DFT results

Q: What does SevenNet-l3i5 (machine-learned potential) give for a neutral yttrium-on-palladium antisite (Y<sub>Pd</sub>) (site 2 of 3) in Pd<sub>4</sub>Y<sub>3</sub> (R-3, no. 148) (supercell of 28 atoms, under palladium-rich conditions)?
A: The formation energy is 3.23 eV.

Q: What does PBE give for a neutral hydrogen vacancy defect (v<sub>H</sub>) in a sheet of ZnH<sub>2</sub>O<sub>2</sub> (35-atom simulation cell, with respect to the elemental phases)?
A: The formation energy is 2.67 eV.

Task: estimate the TPSS result for a neutral magnesium vacancy defect (v<sub>Mg</sub>) in SnMgNa<sub>2</sub> (P6<sub>3</sub>/mmc, no. 194) ((0001) biaxial strain ε = +1.5%, 32-atom cell, relative to the pure elements) (remark: doubtful: it includes the strain energy of another functional's geometry).
Answer: formation energy 0.97 eV

Q: What does LAK give for a neutral In vacancy (next to 4 Sb) in In4PSb3 (Pmm2) (32-atom cell, from the pure elements) (remark: doubtful: it includes the strain energy of another functional's geometry)?
A: The formation energy is 2.15 eV.

Task: estimate the MACE-MPA-0 (machine-learned potential) result for a neutral interstitial hydrogen atom (H<sub>i</sub>) in Si<sub>2</sub>N<sub>2</sub>O (Cmc2<sub>1</sub>, no. 36) (40-atom simulation cell, with respect to the elemental phases).
Answer: formation energy 2.46 eV

Task: estimate the PBE+D3(BJ) result for a neutral arsenic vacancy defect (v<sub>As</sub>) (next to 1 Al and 3 Ga) in AlGa<sub>7</sub>P<sub>2</sub>As<sub>6</sub> (R3, no. 146) (32-atom simulation cell, with respect to the elemental phases) (remark: doubtful: it includes the strain energy of another functional's geometry).
Answer: formation energy 2.24 eV

Q: What does r2SCAN give for a neutral interstitial nitrogen atom (N<sub>i</sub>) in VNbC<sub>2</sub> (R-3m, no. 166) (28-atom simulation cell, with respect to the elemental phases) (remark: doubtful: it includes the strain energy of another functional's geometry)?
A: The formation energy is 2.98 eV.

Q: What does PBEsol give for a neutral silver interstitial (Ag<sub>i</sub>) in Ag (Fm-3m, no. 225) (27-atom simulation cell, with respect to the elemental phases)?
A: The formation energy is 5.06 eV.

Q: What does LDA give for a neutral sulfur-on-selenium antisite (S<sub>Se</sub>) in PdSeS (P2<sub>1</sub>/c, no. 14) (24-atom simulation cell, with respect to the elemental phases) (remark: doubtful: it includes the strain energy of another functional's geometry)?
A: The formation energy is -0.39 eV.

Task: estimate the SevenNet-l3i5 (machine-learned potential) result for a neutral O interstitial in CdBe4S3Se2 (R3m) (40-atom cell, from the pure elements).
Answer: formation energy -0.44 eV

Q: What does PET-OMAD-S (machine-learned potential) give for a neutral Li vacancy in Li2Ca (Fd-3m) (24-atom cell, Li-rich)?
A: The formation energy is 0.64 eV.

Q: What does PET-OMat-S (machine-learned potential) give for a neutral H vacancy (1-fold site) in BaTiTe2H2 (Pmm2) (under +0.75% of biaxial strain in the (100) plane (on the ordered crystal's own axes), 24-atom cell, from the pure elements)?
A: The formation energy is 0.11 eV.

Task: estimate the rev-vdW-DF2 result for a neutral S-on-Pt antisite in SnPtS4 (P3m1) (24-atom cell, from the pure elements).
Answer: formation energy 2.36 eV

Q: What does PET-MAD-S 1.6 (machine-learned potential) give for a neutral Te vacancy in RhTe2 (Pa-3) (24-atom cell, Te-rich)?
A: The formation energy is 1.38 eV.

Q: What does SevenNet-0 (machine-learned potential) give for a neutral Al vacancy (site 1 of 2) in ScGaAl2O6 (R3) (40-atom cell, from the pure elements)?
A: The formation energy is 11.96 eV.

Q: What does rSCAN give for a neutral gold vacancy defect (v<sub>Au</sub>) in cubic Laves phase BiAu<sub>2</sub> (supercell of 24 atoms, under bismuth-rich conditions) (remark: doubtful: it includes the strain energy of another functional's geometry)?
A: The formation energy is 0.68 eV.

Q: What does PBEsol give for a neutral Pd-on-Ni antisite in PdNiSi2 (Pmn21) (32-atom cell, from the pure elements)?
A: The formation energy is -0.19 eV.

Task: estimate the PBE result for a neutral scandium vacancy defect (v<sub>Sc</sub>) (site 2 of 2) in In<sub>2</sub>Sc<sub>2</sub>YN<sub>5</sub> (Cm, no. 8) (30-atom simulation cell, with respect to the elemental phases) (remark: doubtful: it includes the strain energy of another functional's geometry).
Answer: formation energy 8.87 eV

Q: What does PBEsol give for a neutral yttrium vacancy defect (v<sub>Y</sub>) in GaYN<sub>2</sub> (P-4m2, no. 115) (32-atom simulation cell, with respect to the elemental phases)?
A: The formation energy is 7.76 eV.

Task: estimate the SevenNet-0 (machine-learned potential) result for a neutral C vacancy in K2CaC2O6 (R-3m) (33-atom cell, from the pure elements).
Answer: formation energy 7.71 eV

Task: estimate the MACE-MPA-0 (machine-learned potential) result for a neutral Al-on-P antisite (site 1 of 2) in Ga2Al2P3As (Pmm2) (32-atom cell, from the pure elements).
Answer: formation energy 2.46 eV

Q: What does r2SCAN give for a neutral Mo-on-Nb antisite (site 2 of 2) in TiNb2MoN4 (P3m1) (32-atom cell, from the pure elements)?
A: The formation energy is 1.16 eV.

Task: estimate the MACE-MPA-0 (machine-learned potential) result for a neutral interstitial hydrogen atom (H<sub>i</sub>) in MoSTe (Cm, no. 8) (27-atom simulation cell, with respect to the elemental phases) (remark: doubtful: it includes the strain energy of another functional's geometry).
Answer: formation energy 0.57 eV

Task: estimate the PET-MAD-S 1.6 (machine-learned potential) result for a neutral lead vacancy defect (v<sub>Pb</sub>) (next to 3 C) in a sheet of Pb<sub>3</sub>Si<sub>2</sub>C<sub>3</sub> (32-atom simulation cell, with respect to the elemental phases).
Answer: formation energy 0.79 eV

Task: estimate the r2SCAN result for a neutral copper-on-germanium antisite (Cu<sub>Ge</sub>) in kesterite ZnCu<sub>2</sub>GeSe<sub>4</sub> (32-atom simulation cell, with respect to the elemental phases) (remark: doubtful: it includes the strain energy of another functional's geometry).
Answer: formation energy 0.59 eV

Task: estimate the LDA result for a neutral gallium vacancy defect (v<sub>Ga</sub>) (site 6 of 8) in Ga<sub>8</sub>P<sub>3</sub>As<sub>3</sub>Sb<sub>2</sub> (Pm, no. 6) (32-atom simulation cell, with respect to the elemental phases) (remark: doubtful: it includes the strain energy of another functional's geometry).
Answer: formation energy 2.61 eV

Q: What does r2SCAN give for a neutral antimony vacancy defect (v<sub>Sb</sub>) in ordered AlSb<sub>0.5</sub>As<sub>0.5</sub> (P-4m2, no. 115) (32-atom simulation cell, with respect to the elemental phases) (remark: doubtful: it includes the strain energy of another functional's geometry)?
A: The formation energy is 3.37 eV.

Q: What does PBE+D3(BJ) give for a neutral tungsten vacancy defect (v<sub>W</sub>) (next to 6 S) in MoWS<sub>3</sub>Te (P3m1, no. 156) (36-atom simulation cell, with respect to the elemental phases)?
A: The formation energy is 5.70 eV.

Task: estimate the MACE-MPA-0 (machine-learned potential) result for a neutral Ti vacancy in ZrTiSi4 (Amm2) (30-atom cell, from the pure elements).
Answer: formation energy 3.26 eV

Q: What does SevenNet-l3i5 (machine-learned potential) give for a neutral lanthanum vacancy defect (v<sub>La</sub>) in LaMg<sub>2</sub>Te<sub>3</sub>F (P-6m2, no. 187) (+1.6% biaxial epitaxial strain on (0001) (ordered-phase indexing), 28-atom simulation cell, elemental phases as reference)?
A: The formation energy is 5.77 eV.

Q: What does MACE-MPA-0 (machine-learned potential) give for a neutral boron-on-phosphorus antisite (B<sub>P</sub>) (site 2 of 2) in BP (P-6m2, no. 187) (supercell of 36 atoms, under phosphorus-rich conditions) (remark: doubtful: it includes the strain energy of another functional's geometry)?
A: The formation energy is 2.18 eV.

Task: estimate the rVV10 result for a neutral silicon vacancy defect (v<sub>Si</sub>) (site 3 of 7) in ordered Ge<sub>0.125</sub>Si<sub>0.875</sub> (P3m1, no. 156) (supercell of 32 atoms, under silicon-rich conditions) (remark: doubtful: it includes the strain energy of another functional's geometry).
Answer: formation energy 2.58 eV